We ran DFT-r2SCAN on an N vacancy with added O near the interface of Al2O3 on GaN(0001) (6.2 Å into the GaN from interface 2, the N face, (000-1), of GaN against Al2O3) (remark: one site in one model; shallow levels aren't counted) and found that its sole stable charge state within the GaN band gap is 1 e.

We ran PBEsol on HSE06 geometries on the Rh_Si defect in 4H-silicon carbide (4H polytype, charge -2, spin 3/2, on the hexagonal site of Si, about C3v symmetry, nucleus: Si with 4 C at 1.82 to 1.91 Å, 3.09 Å from the atom with the most spin, mean of 3 alike) (remark: the isotropic part lacks core polarization) and found that its ²⁹Si a_iso is -7.10 MHz and its anisotropic ²⁹Si hyperfine constant b (A∥ = a + 2b) is 0.35 MHz.

When Fe on Al's site in wurtzite AlN (P63mc) (net spin 4 μB at charge +1 and 5 μB at charge 0) is calculated with DFT-HSE06, the (0/+) donor level above the valence band is 0.41 eV and the (0/+) donor level below the conduction band is 5.18 eV.

When C on O's site next to interstitial H in bixbyite In2O3 (Ia-3) (charge 0, spin 1/2, about C1 symmetry, nucleus: H with 1 C at 1.10 Å, part of the defect, 1.1 Å from the atom with the most spin) is calculated with r2SCAN on HSE06 geometries (remark: this charge is never the stable one), the isotropic hyperfine constant a of the ¹H nucleus is -38.8 MHz, the ¹H dipolar hyperfine coupling T (A∥ = a_iso + 2T) is -15.9 MHz and the local spin population from Voronoi analysis is 0.060 electrons.

We ran DFT-r2SCAN on an O atom (bonded to 3 Ga and 1 Zn at 1.92 to 2.10 Å) in amorphous Ga-Zn oxide (Ga:Zn = 1:1) (defect-free, quenched sample 3) (remark: such values missed their lab check; a learned potential made the glass) and found that its C_Q(¹⁷O) is -3.04 MHz and its asymmetry ηQ of the quadrupole coupling tensor is 0.54.

When N_Si + H near the HfO2/Si(001) interface (distance from interface 1 1.8 Å, within Si, upper (001) face adjoining HfO2) is calculated with DFT-HSE06 (remark: one site in one model; includes a wider rearrangement of the stack; its depth differs with its charge; not checked against measurements), the E_bind of H (isolated-atom reference, positive = stable against loss of the atom), same charge 0 with and without the atom is 4.94 eV, the binding energy relative to an isolated H atom with the Fermi level at the Si valence band maximum (positive = bound) is 4.04 eV, the BE relative to gas-phase atomic H (EF = (EC + EV)/2 of Si, positive = favorable binding) is 3.47 eV and the Eb vs. free H atom (EF = EC of Si, positive if bound) is 2.91 eV.

When interstitial H near the interface of HfO2 on Ge(001) (1.4 Å into the amorphous HfO2 from interface 2, the lower (001) face of Ge against HfO2, bonded to 1 O at charge +1, bonded to 2 Hf at charge -1, Fermi level at the VBM of Ge, against H2 molecules) is calculated with DFT-HSE06 (remark: one site in one model; not checked against measurements), the E^f (q = +1) is -1.48 eV.

When the Ag_Ga defect in β-gallium oxide (C2/m, #12) (charge 0, spin 1, on the Ga site with 6 O at a mean 2.00 Å, about Cs symmetry, nucleus: O with 2 Ga at 1.83 to 1.93 Å and 1 Ag at 2.11 Å, 2.11 Å from the atom with the most spin, mean of 2 alike) is calculated with DFT-HSE06, the isotropic hyperfine parameter a for ¹⁷O is -34.4 MHz, the A_dip(¹⁷O) (A∥ = A_iso + 2A_dip) is -19.6 MHz, the ¹⁷O NQCC is 6.12 MHz, the asymmetry of the EFG tensor is 0.35, the local spin population from Voronoi analysis is 0.229 electrons and the local s-channel spin population (PAW-sphere projection) is 0.010 electrons.

We ran LAK on r2SCAN geometries on an O atom (neighbours Ga at 1.81 Å (which has 3 O), Ga at 1.88 Å (4 O), Ga at 2.07 Å (4 O); 1.85 Å from the defect) at an O vacancy holding one H (charge 0; as H on metal; the missing O was bonded to 1 In and 2 Ga; nearest metals Ga at 1.7 Å, In at 2.2 Å, Ga at 2.4 Å, Ga at 3.4 Å and Ga at 3.8 Å) in amorphous 2:3:1 indium-gallium-zinc oxide (remark: a learned potential made the glass; this form is never the stable one in HSE06) and found that its l = 0 component of the spin population in the atom's PAW augmentation sphere is 0.007 electrons and its l = 1 projected spin population in the atom's PAW augmentation sphere is 0.070 electrons.

When a surface Co atom (bonded to 7 Si, and to Si of the adsorbate; 0.4 Å below the adsorbate-free surface's top heavy atom) beside reacted SiBr4 (split into Br2Si (on Co and Si) and 2 × Br (on Co and Si)) on CoSi2(111) (bare, Si-Co-Si termination) (surface coverage 0.91 nm⁻²) is calculated with PBEsol ΔSCF on r2SCAN+rVV10 geometries (remark: its lab check passed, but had no case like this; other products may be lower), the ΔBE(Co 2p3/2) vs. the substrate peak is 0.07 eV.

We ran r2SCAN+rVV10 on the band of the bend of OH bonded to Sn (mixed with the Si-O stretch of OH bonded to Si; motion of the slab's own bonds; the higher in wavenumber of 2 such; one mode per cell) at the reacting site before the step Sn-O-H* + HfCl4 → Sn-O-HfCl3* + HCl (earlier: SnCl4 binds at O-H and loses Cl as HCl, then H2O replaces the grafted group's Cl with OH, releasing HCl (three times)) on α-cristobalite SiO2(101) slab bearing 4.9 single silanols (≡Si-OH) per square nanometer of surface (slab model with a cell area of 1.6 nm²) (remark: not checked against measurements) and found that its IR intensity per cell with the field normal to the surface is 28 km/mol.

When the recoil ejection of H2O from the surface of reconstructed amorphous Al2O3 with OH (T = 0 K, supercell area 1.11 nm², one trajectory following a 1.923 eV outward normal recoil of the whole H2O species, with its O atom 1.98 Å deeper than the topmost atom and 1 O–Al bond to the surface) is calculated with r2SCAN molecular dynamics (remark: may be off, as the trajectory didn't conserve energy well; a learned potential made the glass), the H2O kinetic energy perpendicular to the surface at 206.8 fs is 0.11 eV.